Simulation summary

ωB97X-D3(BJ) gives the homogeneous gas reaction in which Ga(CH3)3 and BBr3 swap ligands to yield Ga(CH3)2Br and BBr2CH3 a Δ_rS(298 K, 1 bar) of 11.7 J/(mol K) and a zero-point energy correction to the reaction enthalpy of 5.3 kJ mol⁻¹.

ωB97X-D3(BJ) gives the gas-phase reaction of the N,N'-dimethylacetamidinate complex Ir(Me-amd)(CO)2 with CH3OH to form Ir(CH3O)(CO)2 and N,N'-dimethylacetamidine (HMe-amd: N,N'-dimethylacetamidine, Me-amd: N,N'-dimethylacetamidinate) a Δ_rS(298 K, 1 bar) of 25.3 J/(mol K) and a zero-point energy correction to the reaction enthalpy of 2.1 kJ mol⁻¹.

ωB97X-D3(BJ) predicts that the gas-phase oxidative addition Ru(CH3)Cp(CO) + CH4 → RuH(CH3)2Cp(CO) (remark: a species has a lower, rearranged form; the path may end in a higher isomer of the product) has a Δ_rS(298 K, 1 bar) of -158.4 J/(mol K) and a zero-point energy correction to the reaction enthalpy of 9.6 kJ mol⁻¹.

ωB97X-D3(BJ) predicts that the gas-phase abstraction Rh(MeCp)(chd) + OH → Rh(cyclo[C(CH2)CHCHCHCH])(chd) + H2O (chd: 1,3-cyclohexadiene) has a Δ_rS(298 K, 1 bar) of 7.3 J/(mol K) and a zero-point energy correction to the reaction enthalpy of -2.9 kJ mol⁻¹.

ωB97X-D3(BJ) gives the protonolysis reaction Pt(CH2CHCH2)2(g) + HBr(g) → Pt(CH2CHCH2)Br(g) + CH3CHCH2(g) a Δ_rS(298 K, 1 bar) of 53.6 J/(mol K) and a zero-point energy correction to the reaction enthalpy of 9.7 kJ mol⁻¹.

ωB97X-D3(BJ) (ωB97X-V for some structures) gives the gas-phase oxidative addition RuCl4 + H2O → RuH(OH)Cl4 (remark: a ground state's spin is unsure; a structure keeps a stray imaginary mode; spin-contaminated; a species has a lower, rearranged form; the path may end in a higher isomer of the product) a Δ_rS(298 K, 1 bar) of -102.9 J/(mol K) and a zero-point energy correction to the reaction enthalpy of -6.8 kJ mol⁻¹.

ωB97X-D3(BJ) gives the gas-phase ligand exchange Nb((CH3)3CN)(N(CH3)2)3 + Al(CH3)2Cl → Nb((CH3)3CN)(N(CH3)2)2Cl + Al(N(CH3)2)(CH3)2 a Δ_rS(298 K, 1 bar) of -0.2 J/(mol K) and a zero-point energy correction to the reaction enthalpy of 3.1 kJ mol⁻¹.

ωB97X-D3(BJ) gives the gas-phase abstraction reaction of RhH(PF3)4 with CH3 to give Rh(PF3)4 and CH4 a Δ_rS(298 K, 1 bar) of 9.9 J/(mol K) and a zero-point energy correction to the reaction enthalpy of 17.1 kJ mol⁻¹.

ωB97X-D3(BJ) predicts that the protonolysis reaction HfF4(g) + H2O2(g) → Hf(OOH)F3(g) + HF(g) has a Δ_rS(298 K, 1 bar) of -3.5 J/(mol K) and a zero-point energy correction to the reaction enthalpy of -5.2 kJ mol⁻¹.

ωB97X-D3(BJ) gives the insertion HfF4(g) + SiHCl(g) → Hf(SiHClF)F3(g) (remark: an atom bridges the metal and another atom in the product) a Δ_rS(298 K, 1 bar) of -145.6 J/(mol K) and a zero-point energy correction to the reaction enthalpy of 10.3 kJ mol⁻¹.

ωB97X-D3(BJ) gives the gas-phase reaction Mo(cyclo[CH2CHCHCHCHCHCH])(CO)2 + Si(CH3)(OSiH3)3 → Mo(cyclo[CH2CHCHCHCHCHCH])(Si(OSiH3)3)(CH3)(CO)2 (second reactant: a molecular model of a methyl; surface modeled: a low-k organosilicate) (remark: the path may end in a higher isomer of the product) a Δ_rS(298 K, 1 bar) of -204.6 J/(mol K) and a zero-point energy correction to the reaction enthalpy of 6.0 kJ mol⁻¹.

ωB97X-D3(BJ) predicts that the gas-phase oxidative addition IrH(CO)3 + CH4 → IrH2(CH3)(CO)3 has a Δ_rS(298 K, 1 bar) of -141.3 J/(mol K) and a zero-point energy correction to the reaction enthalpy of 6.6 kJ mol⁻¹.

ωB97X-D3(BJ) predicts that the gas-phase silylation Rh(acac)(COD) + SiH2Cl2 → Rh(SiHCl2)(COD) + Hacac (Hacac: acetylacetone (enol), acac: acetylacetonate, cod: 1,5-cyclooctadiene) (remark: an atom bridges the metal and another atom in the product) has a Δ_rS(298 K, 1 bar) of 34.6 J/(mol K) and a zero-point energy correction to the reaction enthalpy of 2.3 kJ mol⁻¹.

ωB97X-D3(BJ) predicts that the bimolecular gas-phase abstraction step Br + Al(C2H5)3 → Al(C2H4)(C2H5)2 + HBr has a Δ_rS(298 K, 1 bar) of 18.6 J/(mol K) and a zero-point energy correction to the reaction enthalpy of -15.8 kJ mol⁻¹.

ωB97X-D3(BJ) gives the homogeneous gas reaction in which SnCl2 and In(CH3)3 swap ligands to yield Sn(CH3)Cl and In(CH3)2Cl a Δ_rS(298 K, 1 bar) of -2.4 J/(mol K) and a zero-point energy correction to the reaction enthalpy of 2.2 kJ mol⁻¹.

ωB97X-D3(BJ) predicts that the protonolysis reaction WOFI3(g) + HI(g) → WOI4(g) + HF(g) has a Δ_rS(298 K, 1 bar) of -17.3 J/(mol K) and a zero-point energy correction to the reaction enthalpy of 5.7 kJ mol⁻¹.

ωB97X-D3(BJ) gives the gas-phase protolysis Ga(C2H5)2(OH) + H2O → Ga(C2H5)(OH)2 + C2H6 a Δ_rS(298 K, 1 bar) of -1.8 J/(mol K) and a zero-point energy correction to the reaction enthalpy of 6.2 kJ mol⁻¹.

ωB97X-D3(BJ) gives the gas-phase ligand exchange Sc(MeCp)3 + Al(CH3)3 → Sc(MeCp)2(CH3) + Al(MeCp)(CH3)2 a Δ_rS(298 K, 1 bar) of 26.9 J/(mol K) and a zero-point energy correction to the reaction enthalpy of -2.1 kJ mol⁻¹.

ωB97X-D3(BJ) gives the bimolecular oxidative-addition reaction between RhH(CO)3(g) and Si2H6(g) producing RhH(SiH3)2(CO)3(g) a Δ_rS(298 K, 1 bar) of -171.4 J/(mol K) and a zero-point energy correction to the reaction enthalpy of 11.3 kJ mol⁻¹.

ωB97X-D3(BJ) predicts that the gas-phase insertion Ti(N(CH3)2)2Cl2 + SiF2 → Ti(N(CH3)2)2(SiClF2)Cl has a Δ_rS(298 K, 1 bar) of -177.2 J/(mol K) and a zero-point energy correction to the reaction enthalpy of 7.5 kJ mol⁻¹.

ωB97X-D3(BJ) gives the gas-phase reaction of HfI4 with HN(CH3)2 to form Hf(N(CH3)2)I3 by proton transfer and HI elimination a Δ_rS(298 K, 1 bar) of 0.6 J/(mol K) and a zero-point energy correction to the reaction enthalpy of -15.4 kJ mol⁻¹.

ωB97X-D3(BJ) gives the gas-phase reaction Hf(CH3O)3Cp + Si(OH)(NH2)3 → Hf(OSi(NH2)3)(CH3O)2Cp + CH3OH (second reactant: a molecular model of a silanol on nitride; surface modeled: silicon nitride) a Δ_rS(298 K, 1 bar) of -32.3 J/(mol K).

ωB97X-D3(BJ) predicts that the protonolysis reaction Rh(CH3O)Cl2(g) + CH3OH(g) → Rh(CH3O)2Cl(g) + HCl(g) has a Δ_rS(298 K, 1 bar) of -26.2 J/(mol K) and a zero-point energy correction to the reaction enthalpy of -9.5 kJ mol⁻¹.

ωB97X-D3(BJ) gives the protonolysis reaction WO2(NH2)Cl(g) + NH3(g) → WO2(NH2)2(g) + HCl(g) a Δ_rS(298 K, 1 bar) of -6.7 J/(mol K) and a zero-point energy correction to the reaction enthalpy of -10.1 kJ mol⁻¹.